Computed values

At the HISS + transition-state theory with r2SCAN prefactors level, missing oxygen atom in amorphous In-Ga oxide with an In-to-Ga atomic ratio of 1:1 (structure 3, 180 atoms per cell) (remark: a learned potential made the glass; not checked against measurements; the highest saddle's energy is only estimated; corrected for the glass's own relaxation) shows a log10 of the defect diffusion coefficient in cm²/s for charge state +2 at 100 °C of -24.5, a log10 of the defect diffusion coefficient in cm²/s for charge state +2 at 200 °C of -19.5, a log10 of the defect diffusion coefficient in cm²/s for charge state +2 at 300 °C of -16.3 and a log10 of the defect diffusion coefficient in cm²/s for charge state +2 at 400 °C of -14.1.

At the HSE06 (relaxed in HSE06) + transition-state theory with r2SCAN prefactors level, vacant O site in amorphous Ga$_{2}$O$_{3}$ (structure 6, 180 atoms per cell) (remark: a learned potential made the glass; not checked against measurements; corrected for the glass's own relaxation) shows a log10 of the defect diffusion coefficient in cm²/s for charge state +2 at 100 °C of -24.3, a log10 of the defect diffusion coefficient in cm²/s for charge state +2 at 200 °C of -19.4, a log10 of the defect diffusion coefficient in cm²/s for charge state +2 at 300 °C of -16.3 and a log10 of the defect diffusion coefficient in cm²/s for charge state +2 at 400 °C of -14.1.

At the r2SCAN + transition-state theory level, low-density amorphous InGaZnO$_{4}$ (mass density 5.24 g/cm³) containing an H_i defect (structure 5, 168 atoms per cell) (remark: a learned potential made the glass; the activation energy is too high, to judge by measurements) shows a log10 of the defect diffusion coefficient in cm²/s for charge state +1 at 100 °C of -15.2, a log10 of the defect diffusion coefficient in cm²/s for charge state +1 at 200 °C of -12.4, a log10 of the defect diffusion coefficient in cm²/s for charge state +1 at 300 °C of -10.6 and a log10 of the defect diffusion coefficient in cm²/s for charge state +1 at 400 °C of -9.4.

According to HSE06 (relaxed in HSE06) + transition-state theory with r2SCAN prefactors, missing oxygen atom in amorphous In-Zn oxide with an In-to-Zn atomic ratio of 1:5 (structure 1, 150 atoms per cell) (remark: a learned potential made the glass; not checked against measurements; corrected for the glass's own relaxation) has a trap-limited defect diffusivity at 100 °C as log10(D in cm²/s), E$_{F}$ at the CBM, trapping in charge state 0 of -16.1, a trap-limited defect diffusivity at 200 °C as log10(D in cm²/s), E$_{F}$ at the CBM, trapping in charge state 0 of -12.9, a trap-limited defect diffusivity at 300 °C as log10(D in cm²/s), E$_{F}$ at the CBM, trapping in charge state 0 of -10.7 and a trap-limited defect diffusivity at 400 °C as log10(D in cm²/s), E$_{F}$ at the CBM, trapping in charge state 0 of -9.2.

According to HISS + transition-state theory with r2SCAN prefactors, hydrogen interstitial (H_i) in amorphous In-Ga oxide with In:Ga = 1:2 (sample-averaged) (remark: a learned potential made the glass; the activation energy is too high, to judge by measurements) has a log10 of the defect diffusion coefficient in cm²/s for charge state +1 at 100 °C of -21.1, a log10 of the defect diffusion coefficient in cm²/s for charge state +1 at 200 °C of -16.9, a log10 of the defect diffusion coefficient in cm²/s for charge state +1 at 300 °C of -14.1 and a log10 of the defect diffusion coefficient in cm²/s for charge state +1 at 400 °C of -12.2.

At the HSE06 (relaxed in HSE06) + transition-state theory with r2SCAN prefactors level, missing oxygen atom in amorphous In-Zn oxide with an In-to-Zn atomic ratio of 1:3 (structure 4, 153 atoms per cell) (remark: a learned potential made the glass; not checked against measurements) shows a trap-limited defect diffusivity at 100 °C as log10(D in cm²/s), E$_{F}$ at the CBM, trapping in charge state 0 of -17.9, a trap-limited defect diffusivity at 200 °C as log10(D in cm²/s), E$_{F}$ at the CBM, trapping in charge state 0 of -14.7, a trap-limited defect diffusivity at 300 °C as log10(D in cm²/s), E$_{F}$ at the CBM, trapping in charge state 0 of -12.7 and a trap-limited defect diffusivity at 400 °C as log10(D in cm²/s), E$_{F}$ at the CBM, trapping in charge state 0 of -11.3.

At the r2SCAN + transition-state theory level, interstitial H in amorphous In-Ga-Zn-O with an In:Ga:Zn atomic ratio of 2:1:1 (structure 8, 171 atoms per cell) (remark: a learned potential made the glass; the activation energy is too high, to judge by measurements) shows a log10 of the defect diffusion coefficient in cm²/s for charge state +1 at 100 °C of -21.5, a log10 of the defect diffusion coefficient in cm²/s for charge state +1 at 200 °C of -17.3, a log10 of the defect diffusion coefficient in cm²/s for charge state +1 at 300 °C of -14.6 and a log10 of the defect diffusion coefficient in cm²/s for charge state +1 at 400 °C of -12.7.

According to r2SCAN + transition-state theory, interstitial H in amorphous Ga-Zn oxide (Ga:Zn = 1:1) (mean over samples) (remark: a learned potential made the glass; the activation energy is too high, to judge by measurements) has a trap-limited defect diffusivity at 100 °C as log10(D in cm²/s), E$_{F}$ at the CBM, trapping in charge state -1 of -16.7, a trap-limited defect diffusivity at 200 °C as log10(D in cm²/s), E$_{F}$ at the CBM, trapping in charge state -1 of -13.5, a trap-limited defect diffusivity at 300 °C as log10(D in cm²/s), E$_{F}$ at the CBM, trapping in charge state -1 of -11.4 and a trap-limited defect diffusivity at 400 °C as log10(D in cm²/s), E$_{F}$ at the CBM, trapping in charge state -1 of -9.9.

At the r2SCAN + transition-state theory level, interstitial H in amorphous In-Ga-Zn-O with an In:Ga:Zn atomic ratio of 3:1:1 (sample-averaged) (remark: a learned potential made the glass; the activation energy is too high, to judge by measurements) shows a trap-limited defect diffusivity at 100 °C as log10(D in cm²/s), E$_{F}$ at the CBM, trapping in charge state -1 of -18.7, a trap-limited defect diffusivity at 200 °C as log10(D in cm²/s), E$_{F}$ at the CBM, trapping in charge state -1 of -15.0, a trap-limited defect diffusivity at 300 °C as log10(D in cm²/s), E$_{F}$ at the CBM, trapping in charge state -1 of -12.6 and a trap-limited defect diffusivity at 400 °C as log10(D in cm²/s), E$_{F}$ at the CBM, trapping in charge state -1 of -11.0.

According to DD-PBE0 + transition-state theory with r2SCAN prefactors, an O vacancy in amorphous In-Ga-Zn oxide (In:Ga:Zn = 5:1:6) (mean over samples) (remark: a learned potential made the glass; not checked against measurements) has a trap-limited defect diffusivity at 100 °C as log10(D in cm²/s), E$_{F}$ at the CBM, trapping in charge state 0 of -18.6, a trap-limited defect diffusivity at 200 °C as log10(D in cm²/s), E$_{F}$ at the CBM, trapping in charge state 0 of -14.9, a trap-limited defect diffusivity at 300 °C as log10(D in cm²/s), E$_{F}$ at the CBM, trapping in charge state 0 of -12.5 and a trap-limited defect diffusivity at 400 °C as log10(D in cm²/s), E$_{F}$ at the CBM, trapping in charge state 0 of -10.9.

At the HISS + transition-state theory with r2SCAN prefactors level, an O vacancy in amorphous In-Ga-Zn oxide (In:Ga:Zn = 1:2:1) (171-atom sample no. 7) (remark: a learned potential made the glass; not checked against measurements) shows a trap-limited defect diffusivity at 100 °C as log10(D in cm²/s), E$_{F}$ at the CBM, trapping in charge state 0 of -33.7, a trap-limited defect diffusivity at 200 °C as log10(D in cm²/s), E$_{F}$ at the CBM, trapping in charge state 0 of -26.7, a trap-limited defect diffusivity at 300 °C as log10(D in cm²/s), E$_{F}$ at the CBM, trapping in charge state 0 of -22.1 and a trap-limited defect diffusivity at 400 °C as log10(D in cm²/s), E$_{F}$ at the CBM, trapping in charge state 0 of -18.9.

According to HSE06 (relaxed in HSE06) + transition-state theory with r2SCAN prefactors, an O vacancy in amorphous In-Ga-Zn oxide (In:Ga:Zn = 1:3:2) (168-atom sample no. 4) (remark: a learned potential made the glass; not checked against measurements; corrected for the glass's own relaxation) has a log10 of the defect diffusion coefficient in cm²/s for charge state +2 at 100 °C of -21.4, a log10 of the defect diffusion coefficient in cm²/s for charge state +2 at 200 °C of -17.0, a log10 of the defect diffusion coefficient in cm²/s for charge state +2 at 300 °C of -14.2 and a log10 of the defect diffusion coefficient in cm²/s for charge state +2 at 400 °C of -12.3.